reaction Ir(CH2CHCHCH2)(Cp)* + O* → Ir(cyclo[CCHCHCHCH])(CH2CHCHCH2)* + OH* on Ir(111) precovered with 7.4 O per nm², 1.61 nm² cell by rev-vdW-DF2 → C-H distance in the transition state (breaking bond) 1.31 Å, H-O distance in the transition state (forming bond) 1.41 Å, magnitude of the transition state's imaginary frequency (rigid slab) 904 cm-1, net Bader charge on the adsorbate in the transition state -0.25 e, zero-point correction to the forward barrier -0.12 eV
*CH2CCHC(CH2)O → *CH2C(O)CHCCH + *H on the Al/Ru-terminated RuAl(110) facet by rev-vdW-DF2 → C-H distance in the transition state (breaking bond) 1.52 Å, magnitude of the transition state's imaginary frequency (rigid slab) 790 cm-1, net Bader charge on the adsorbate in the transition state -1.69 e, zero-point correction to the forward barrier -0.14 eV
reaction chd* → cyclo[CH2CHCHCHCHCH]* + H* on Ru(0001) precovered with 1.3 dmpd per nm², 1.59 nm² cell, chd: 1,3-cyclohexadiene, dmpd: 2,4-dimethylpentadienyl by rev-vdW-DF2 → C-H distance in the transition state (breaking bond) 1.34 Å, magnitude of the transition state's imaginary frequency (rigid slab) 257 cm-1, net Bader charge on the adsorbate in the transition state -0.46 e, zero-point correction to the forward barrier -0.11 eV
the reaction cyclo[CH2CH2CH2CHCH]* → cyclo[CH2CH2CHCHCH]* + H* on Si-terminated ZrSi2(021) (axes c < a < b) by rev-vdW-DF2 → C-H distance in the transition state (breaking bond) 1.53 Å, magnitude of the transition state's imaginary frequency (rigid slab) 786 cm-1, net Bader charge on the adsorbate in the transition state -1.00 e, zero-point correction to the forward barrier -0.16 eV
reaction Rh(C2H4)2(acac)* → Rh(CH3C(O)CHC(CH2)O)(C2H4)2* + H* on Rh(111) precovered with 7.6 CO per nm², 1.57 nm² cell, acac: acetylacetonate by rev-vdW-DF2 → C-H distance in the transition state (breaking bond) 1.53 Å, magnitude of the transition state's imaginary frequency (rigid slab) 874 cm-1, net Bader charge on the adsorbate in the transition state 0.09 e, zero-point correction to the forward barrier -0.16 eV
reaction (EtCp)* → cyclo[C(CHCH3)CHCHCHCH]* + H* on Ni/Si-terminated NiSi(010) (axes b < a < c) by rev-vdW-DF2 → C-H distance in the transition state (breaking bond) 1.53 Å, magnitude of the transition state's imaginary frequency (rigid slab) 711 cm-1, net Bader charge on the adsorbate in the transition state -1.48 e, zero-point correction to the forward barrier -0.18 eV
the reaction C6H6* → cyclo[CCHCHCHCHCH]* + H* on Mo/Si-terminated tetragonal MoSi2(110) by rev-vdW-DF2 → C-H distance in the transition state (breaking bond) 1.78 Å, magnitude of the transition state's imaginary frequency (rigid slab) 761 cm-1, net Bader charge on the adsorbate in the transition state -1.66 e, zero-point correction to the forward barrier -0.23 eV
dissociation of adsorbed CH3CH2I into adsorbed CH2CH2I and H on CO-precovered Mo(110) (10.7 CO per nm²), 1.12 nm² cell by rev-vdW-DF2 (remark: the barrier may be too high, as the path starts above the reactants' lowest state; further bonds break past the saddle) → C-H distance in the transition state (breaking bond) 1.52 Å, magnitude of the transition state's imaginary frequency (rigid slab) 1080 cm-1, net Bader charge on the adsorbate in the transition state -0.05 e, zero-point correction to the forward barrier -0.17 eV